First-principles data

Q: What does DFT (PBEsol) give for intermetallic AuAgPdSn [P3m1]?
A: The average DOS within approximately ±0.2 eV of the Fermi level is 0.431 states/eV per atom and the average Fermi velocity is 7.698 10⁵ m/s.

Q: What does DFT (PBE) give for a two-dimensional structure of ordered NiSe0.5Te0.5 (+2.4% uniaxial strain along a shortest lattice vector)?
A: The average DOS within approximately ±0.2 eV of the Fermi level is 0.975 states/eV per atom, the strain energy per atom is 2.154 meV/atom and the in-plane uniaxial stress (+ tensile, − compressive) is 0.908 N/m.

Task: estimate the DFT (LDA) result for Mn2FeNi3 [Cmmm].
Answer: average DOS within approximately ±0.2 eV of the Fermi level 1.389 states/eV per atom, spin polarization P close to the Fermi level -10.44 % and maximum site-projected spin moment 2.130 μB

Q: What does DFT (r2SCAN) give for Cs2MoZnF6 [Fm-3m]?
A: The average DOS within approximately ±0.2 eV of the Fermi level is 0.767 states/eV per atom, the spin polarization P close to the Fermi level is 99.98 % and the maximum site-projected spin moment is 1.125 μB.

Q: What does DFT (PBEsol) give for BaSb2 (barium antimonide) [P21/m] (-3% uniaxial strain along [010]) (remark: doubtful)?
A: The average DOS within approximately ±0.2 eV of the Fermi level is 0.136 states/eV per atom.

Task: estimate the rSCAN result for Cu3Au-type Cu3Pd.
Answer: average DOS within approximately ±0.2 eV of the Fermi level 0.353 states/eV per atom and average Fermi velocity 7.368 10⁵ m/s

Q: What does DFT (r2SCAN) give for InP [P-6m2]?
A: The average DOS within approximately ±0.2 eV of the Fermi level is 0.440 states/eV per atom, the average Fermi velocity is 8.785 10⁵ m/s and the energy relative to zinc blende is 486.2 meV/atom.

Q: What does DFT (LDA) give for AsCuF4 [Cmmm] (at 12 GPa)?
A: The average DOS within approximately ±0.2 eV of the Fermi level is 0.517 states/eV per atom and the maximum site-projected spin moment is 0.000 μB.

Q: What does LAK give for Cl2F6MoV [Fm-3m] (remark: not the ground state)?
A: The average DOS within approximately ±0.2 eV of the Fermi level is 1.453 states/eV per atom, the spin polarization P close to the Fermi level is 15.58 % and the maximum site-projected spin moment is 2.304 μB.

Q: What does optB88-vdW give for Hg3Bi2 [Pn-3m] (remark: doubtful)?
A: The average DOS within approximately ±0.2 eV of the Fermi level is 0.453 states/eV per atom.

Task: estimate the DFT (LDA) result for C15 Pd2Sr.
Answer: average DOS within approximately ±0.2 eV of the Fermi level 0.485 states/eV per atom

Task: estimate the PBE+rVV10L result for Pd4GeSn [P-6m2].
Answer: average DOS within approximately ±0.2 eV of the Fermi level 0.463 states/eV per atom

Q: What does DFT (LDA) give for intermetallic CoNiAu2Sn4 [P2/m]?
A: The average DOS within approximately ±0.2 eV of the Fermi level is 0.503 states/eV per atom.

Q: What does DFT (PBEsol) give for ordered Hf0.5Ti0.5Ge [Pmma] (-2.4% uniaxial strain along [001])?
A: The average DOS within approximately ±0.2 eV of the Fermi level is 0.490 states/eV per atom and the longitudinal stress in uniaxial tension (+) or compression (−) is -2.132 GPa.

Task: estimate the r²SCAN+SOC result for ordered TiSe0.5S0.5 [Imm2] (+0.75% biaxial strain in the (100) plane) (remark: doubtful).
Answer: average DOS within approximately ±0.2 eV of the Fermi level 0.172 states/eV per atom

Q: What does WC give for Se [C2/m] (at 4.5 GPa) (remark: doubtful)?
A: The average DOS within approximately ±0.2 eV of the Fermi level is 0.132 states/eV per atom.

Task: estimate the DFT (r2SCAN) result for intermetallic MgZrBi2 [R-3m] (+0.5% uniaxial strain along [0001]).
Answer: average DOS within approximately ±0.2 eV of the Fermi level 0.346 states/eV per atom and average Fermi velocity 5.258 10⁵ m/s

Task: estimate the DFT (PBE) result for InTaO2 [R-3m] (at 5 GPa).
Answer: average DOS within approximately ±0.2 eV of the Fermi level 0.365 states/eV per atom and average Fermi velocity 6.680 10⁵ m/s

Task: estimate the DFT (PBE) result for Mo3CrN4 (molybdenum chromium nitride) [P2/m] (remark: doubtful).
Answer: average DOS within approximately ±0.2 eV of the Fermi level 0.524 states/eV per atom

Q: What does DFT (PBEsol) give for Zr2MoRu3Si3 (zirconium molybdenum ruthenium silicide) [Amm2] (-0.75% biaxial strain in the (001) plane)?
A: The average DOS within approximately ±0.2 eV of the Fermi level is 0.569 states/eV per atom, the strain energy per atom is 2.146 meV/atom and the mean in-plane normal stress in the tension-positive convention is -2.908 GPa.

Q: What does DFT (LDA) give for NaZrS2 (sodium zirconium sulfide) [R3m]?
A: The average DOS within approximately ±0.2 eV of the Fermi level is 0.382 states/eV per atom, the average Fermi velocity is 5.184 10⁵ m/s, the modulus of rigidity (Hill average) is 38.09 GPa, the Young's modulus E in the Hill approximation is 97.18 GPa, the stiffness matrix element C11 is 136.6 GPa and the stiffness matrix element C12 is 45.89 GPa.

Q: What does SCAN give for antiperovskite CInSc3 (remark: doubtful)?
A: The average DOS within approximately ±0.2 eV of the Fermi level is 0.104 states/eV per atom.

Q: What does RPBE give for intermetallic Fe2Co3Ni3 [P-4m2]?
A: The average DOS within approximately ±0.2 eV of the Fermi level is 0.760 states/eV per atom, the spin polarization P close to the Fermi level is -58.28 % and the maximum site-projected spin moment is 2.777 μB.

Task: estimate the DFT (PBE) result for C15 MgZn2 [Fd-3m].
Answer: average DOS within approximately ±0.2 eV of the Fermi level 0.247 states/eV per atom

Q: What does DFT (PBE) give for WTiO4 (tungsten titanium oxide) [I-4m2] (+1% biaxial strain in the (001) plane)?
A: The average DOS within approximately ±0.2 eV of the Fermi level is 0.374 states/eV per atom, the strain energy per atom is 4.436 meV/atom and the mean in-plane normal stress in the tension-positive convention is 6.128 GPa.

Task: estimate the DFT (PBE) result for RuPdNi2Si4 (ruthenium palladium nickel silicide) [Pm] (+2.25% uniaxial strain along [010]).
Answer: average DOS within approximately ±0.2 eV of the Fermi level 0.290 states/eV per atom

Task: estimate the DFT (PBEsol) result for intermetallic CuZr [Cm] (+1.5% biaxial strain in the (010) plane).
Answer: average DOS within approximately ±0.2 eV of the Fermi level 0.997 states/eV per atom, strain energy per atom 4.192 meV/atom and mean in-plane normal stress in the tension-positive convention 2.517 GPa

Task: estimate the MS2 result for Si7C [P-43m] (-1.5% biaxial strain in the (001) plane).
Answer: average DOS within approximately ±0.2 eV of the Fermi level 0.019 states/eV per atom, strain energy per atom 6.047 meV/atom and mean in-plane normal stress in the tension-positive convention -3.607 GPa

Q: What does SCAN give for PtPdNi2Si4 (platinum palladium nickel silicide) [Pm] (+1% biaxial strain in the (100) plane)?
A: The average DOS within approximately ±0.2 eV of the Fermi level is 0.268 states/eV per atom.

Q: What does GFN1-xTB (tight binding) give for AsB2N [C2/m] (-1% biaxial strain in the (001) plane)?
A: The average DOS within approximately ±0.2 eV of the Fermi level is 0.094 states/eV per atom, the strain energy per atom is 1.922 meV/atom and the mean in-plane normal stress in the tension-positive convention is -3.076 GPa.

Q: What does DFT (PBE) give for CuHgO2 [P3m1]?
A: The average DOS within approximately ±0.2 eV of the Fermi level is 0.792 states/eV per atom and the average Fermi velocity is 1.903 10⁵ m/s.

Q: What does PBE+D3(BJ) give for AgSbCl2I2 [P3m1]?
A: The average DOS within approximately ±0.2 eV of the Fermi level is 0.512 states/eV per atom.